DFT results

transition-state theory on ωB97M-V//r2SCAN+rVV10 run on amorphous Al2O3 with 7.2 OH per nm², carrying the product of O-H* + Ru(acac)2(CO)2 → O-Ru(acac)(CO)2* + Hacac, H2 adsorbed, A = 2.22 nm², P = 10 Pa (remark: not checked against measurements; one patch of a glass that a learned potential made; the slab has a lower form) finished: log10 of the equilibrium fractional coverage by the intact molecule, ignoring reactions (250 °C) = -2.6
transition-state theory on r2SCAN+rVV10 run on pristine Cu(111), reaction [C4H11O3Si]H* + Ru(EtCp)2 → [C4H11O3Si]Ru(EtCp)* + EtCpH (Ru(EtCp)2 = bis(ethylcyclopentadienyl)ruthenium) at a full inhibitor layer of butyltrihydroxysilane (bound by Si(nBu)(OH)3 → SiC4H11O3* + ½ H2; 5.4 per nm²), A = 1.48 nm², P = 10 Pa (remark: not checked against measurements; from a constrained structure, not a true saddle; the reference layer relaxed to a lower form; with estimated vibrations) finished: log10 of the prefactor of the reaction from the adsorbed state in s⁻¹ (250 °C) = 13.9, log10 of the rate constant of the reaction from the adsorbed state in s⁻¹ (250 °C) = -52.1
transition-state theory on rev-vdW-DF2//r2SCAN+rVV10 run on pristine Pt(111), reaction Ru(acac)3 → C15H20O6Ru* + H* (by C-H scission; Ru(acac)3 = tris(acetylacetonato)ruthenium), A = 1.67 nm², P = 10 Pa (remark: this method missed its lab check on sticking probabilities; its electronic state is in doubt; the adsorbed molecule has a nearly broken bond) finished: Arrhenius activation energy of the reaction from the adsorbed state (250 °C) = 1.12 eV, log10 of the rate constant of the reaction from the adsorbed state in s⁻¹ (250 °C) = 1.0
ωB97M-V//r2SCAN+rVV10 run on amorphous Si3N4 with 4.3 NH2 and 4.3 NH per nm², carrying the product of N-H* + Ru(cymene)(chd) → N-Ru(cymene)(chd·H)*, reaction Ru(cymene)(chd·H)* + H2 → RuH(cymene)(chd·H)* + H* (with that H on an atom that held the fragment), 1.16 nm² periodic slab model (remark: not checked against measurements; a lower path may exist; its edge-sharing tetrahedra may be unusually reactive; one patch of a glass that a learned potential made; the reference surface relaxed to a lower form; the slab has a lower form; the surface rearranged as it relaxed) finished: activation barrier (from the adsorbed state) = 0.94 eV, transition-state energy (relative to the separated reactants) = 0.79 eV
r2SCAN+rVV10 run on pristine Ru(0001), tris(acetylacetonato)ruthenium adsorbed on a full inhibitor layer of butanethiol (bound by BuSH → C4H9S* + ½ H2; 5.7 per nm²), less one molecule per cell,, 1.57 nm² periodic slab model (remark: not checked against measurements) finished: molecular adsorption energy (negative if bound) = -0.91 eV
r2SCAN+rVV10 run on NiSi(010) (bare, space group Pnma, shortest axis b), reaction RuCp2 → Ru(C5H5)* + C5H5* (RuCp2 = bis(cyclopentadienyl)ruthenium), 1.13 nm² periodic slab model (remark: not checked against measurements; the path was followed in a higher electronic state; the slab has a lower form) finished: reaction energy (from the separated reactants to the adsorbed products, with the surface annealed) = -2.76 eV
transition-state theory on rev-vdW-DF2//r2SCAN+rVV10 run on amorphous SiO2 surface with an OH density of 4.1 nm⁻², bis(ethylcyclopentadienyl)ruthenium adsorbed on a full inhibitor layer of benzoic acid (bound by PhCOOH + OH* → C7H5O2* + H2O; 3.4 per nm²), 1.45 nm² periodic slab model (remark: not checked against measurements; one patch of a glass that a learned potential made; the slab has a lower form; with estimated vibrations) finished: Arrhenius activation energy of molecular desorption (250 °C) = 0.58 eV, log10 of the rate constant of molecular desorption in s⁻¹ (150 °C) = 11.3, log10 of the rate constant of molecular desorption in s⁻¹ (250 °C) = 12.7
rev-vdW-DF2//r2SCAN+rVV10 run on amorphous MoO3 with 4.1 OH per nm² (a model of molybdenum's native oxide), reaction O-H* + RuCp2 → O-Ru(C5H5)* + CpH (RuCp2 = bis(cyclopentadienyl)ruthenium), 1.46 nm² cell (remark: not checked against measurements; one patch of a glass that a learned potential made) finished: reaction energy (from the separated reactants to the separated products) = 0.86 eV
transition-state theory on ωB97M-V//r2SCAN+rVV10 run on Si0.5Ge0.5(100)-2×1 surface with one hydrogen atom bonded to each end of every dimer, reaction Ge-H* + Si3H8 → Ge-SiH3* + SiH3(SiH3), A = 1.22 nm², P = 10 Pa (remark: r2SCAN+rVV10 missed its lab check on sticking probabilities; one random arrangement of the alloy; with estimated vibrations) finished: log10 of the rate constant of the reaction from the adsorbed state in s⁻¹ (250 °C) = -11.9
r2SCAN+rVV10 run on bare Rh(111), reaction Ru(tmm)(CO)3 → C7H5O3Ru* + H* (by C-H scission; Ru(tmm)(CO)3 = tricarbonyl(trimethylenemethane)ruthenium) at a full inhibitor layer of aniline (bound by aniline → C6H6N* + ½ H2; 3.0 per nm²), less one molecule per cell,, 0.99 nm² cell (remark: not checked against measurements; r2SCAN+rVV10's magnetism here may be an artefact) finished: transition-state energy (relative to the separated reactants) = -0.16 eV, activation barrier (from the adsorbed state) = 0.67 eV, shift of the transition-state energy by the inhibitor (inhibited less uninhibited surface, each at its best site) = 3.36 eV, reaction energy (from the separated reactants to the adsorbed products) = -0.83 eV
transition-state theory on optB88-vdW//r2SCAN+rVV10 run on (0001) facet of hexagonal La2O3 bearing 10.0 hydroxyl (OH) groups per square nanometer, tricarbonyl(trimethylenemethane)ruthenium adsorbed, 1.20 nm² periodic slab model (remark: not checked against measurements; includes a rearrangement of the surface; the slab has a lower form; the surface has many forms, and lower ones may exist) finished: Arrhenius activation energy of molecular desorption (250 °C) = 0.69 eV, log10 of the rate constant of molecular desorption in s⁻¹ (150 °C) = 8.9, log10 of the rate constant of molecular desorption in s⁻¹ (250 °C) = 10.5, log10 of the rate constant of molecular desorption in s⁻¹ (350 °C) = 11.5, log10 of the rate constant of molecular desorption in s⁻¹ (450 °C) = 12.3
rev-vdW-DF2//r2SCAN+rVV10 run on pristine W(110), W(CO)6 adsorbed on a full inhibitor layer of aniline (bound by aniline → C6H6N* + ½ H2; 2.7 per nm²), less one molecule per cell,, 1.48 nm² periodic slab model (remark: not checked against measurements) finished: molecular adsorption energy (negative if bound) = -0.49 eV
optB88-vdW//r2SCAN+rVV10 run on clean a-HfO2 surface, tricarbonyl(trimethylenemethane)ruthenium adsorbed on a full inhibitor layer of aniline (bound by aniline → C6H6N* + H*; 1.7 per nm²), 1.19 nm² periodic slab model (remark: not checked against measurements; one patch of a glass that a learned potential made) finished: molecular adsorption energy (negative if bound) = -0.93 eV
transition-state theory on optB88-vdW//r2SCAN+rVV10 run on Cu2O(100) with 5.6 bridging OH per nm² (a model of copper's native oxide), carrying the product of O-H* + WF6 → O-WF5* + HF, reaction WF5* + H2 → WHF4* + HF, 1.43 nm² cell, gas at 10 Pa (remark: not checked against measurements; the path was followed in a higher electronic state) finished: Arrhenius activation energy of the reaction from the adsorbed state (250 °C) = 1.64 eV, log10 of the rate constant of the reaction from the adsorbed state in s⁻¹ (250 °C) = -5.7, log10 of the reverse rate constant in s⁻¹ (250 °C) = 9.1, Arrhenius activation energy of desorption of the gaseous product (250 °C) = 0.43 eV, log10 of the rate constant of desorption of the gaseous product in s⁻¹ (250 °C) = 11.0, log10 of the reaction probability per collision (250 °C) = -18.6
transition-state theory on rev-vdW-DF2//r2SCAN+rVV10 run on clean (100)-oriented TiN surface, reaction Ru(tmm)(CO)3 → Ru(tmm)(CO)2* + CO* (Ru(tmm)(CO)3 = tricarbonyl(trimethylenemethane)ruthenium) at a full inhibitor layer of 1,3-dimethylimidazol-2-ylidene (bound by IMe → C5H7N2* + ½ H2; 3.4 per nm²), A = 1.78 nm², P = 10 Pa (remark: not checked against measurements; a product has no bond to the surface, and might desorb; an unconfirmed saddle; its electronic state is in doubt; with estimated vibrations) finished: log10 of the reverse rate constant in s⁻¹ (250 °C) = 4.8
r2SCAN+rVV10 run on OH/H-terminated Si(100)-(2×1) (one of each per dimer, all OH on the same side of the dimer row), (cyclopentadienyl)tris(dimethylamido)hafnium adsorbed, 1.18 nm² periodic slab model finished: change in the cell's dipole moment on adsorption (positive if its positive end points outward) = 0.49 e Å, zero-point correction to the adsorption energy = 0.08 eV, harmonic entropy of adsorption (250 °C, 1 bar) = -244 J/(mol K)
transition-state theory on rev-vdW-DF2//r2SCAN+rVV10 run on bare c-TaN(100) (distorted), reaction Ru(EtCp)2 → C14H17Ru* + H* (by C-H scission, on the surface's metal atoms; Ru(EtCp)2 = bis(ethylcyclopentadienyl)ruthenium), A = 1.54 nm², P = 10 Pa (remark: this method missed its lab check on sticking probabilities; a higher saddle may lie on the way; a structure isn't fully relaxed; its electronic state is in doubt; the ideal slab's distortion is peculiar to this cell; with estimated vibrations) finished: log10 of the net rate per site in s⁻¹, ignoring competing reactions (150 °C) = -3.3, log10 of the net rate per site in s⁻¹, ignoring competing reactions (250 °C) = -3.1, log10 of the net rate per site in s⁻¹, ignoring competing reactions (350 °C) = -2.9, log10 of the net rate per site in s⁻¹, ignoring competing reactions (450 °C) = -2.8
transition-state theory on rev-vdW-DF2//r2SCAN+rVV10 run on amorphous Ta2O5 with 4.7 OH per nm², carrying the product of O-H* + Mo(NtBu)2(NMe2)2 → O-Mo(NtBu)2(NMe2)* + HNMe2, H2 adsorbed, 1.27 nm² cell, gas at 10 Pa (remark: not checked against measurements; one patch of a glass that a learned potential made; the reference surface relaxed to a lower form; the slab has a lower form) finished: log10 of the equilibrium fractional coverage by the intact molecule, ignoring reactions (250 °C) = -7.9
optB88-vdW//r2SCAN+rVV10 run on pristine Mo(110), reaction CH3O3S* → CH3O2S* + O* at a full inhibitor layer of methanesulfonic acid (bound by MeSO3H → CH3SO3* + ½ H2; 5.9 per nm²), 1.54 nm² periodic slab model (remark: r2SCAN+rVV10 missed its lab check on layers' densities and losses; the products may lie far above their lowest places) finished: reaction energy (to the adsorbed products) = 0.15 eV
HSE06-D3(BJ)//r2SCAN+rVV10 run on Ge(100)-(2×1):H with one H per dimer atom, MoO2Cl2 adsorbed, 1.28 nm² periodic slab model (remark: not checked against measurements) finished: molecular adsorption energy (negative if bound) = -0.67 eV